{"compound": "C8 Ge3 Si4 Sn1", "space_group": "R3m, No. 160", "method": "AM05", "reciprocal of the direction-averaged inverse hole effective mass [mₑ]": 0.446}
{"compound": "Ge1 N4 Si1 Zn2", "space_group": "Pc, No. 7", "method": "LDA", "remark": "doubtful", "reciprocal of the direction-averaged inverse hole effective mass [mₑ]": 1.043}
{"compound": "beta-InSe", "space_group": "P63/mmc", "experiment": "InSe (γ, R3m): hole mass = 0.17 m_e (along c, photoluminescence)", "method": "PBE+D3(BJ)", "reciprocal of the direction-averaged inverse hole effective mass [mₑ]": 0.118}
{"compound": "Bi2 In1 S6 Sb1", "space_group": "Cm, No. 8", "method": "r2SCAN+D3(BJ)", "reciprocal of the direction-averaged inverse hole effective mass [mₑ]": 0.949}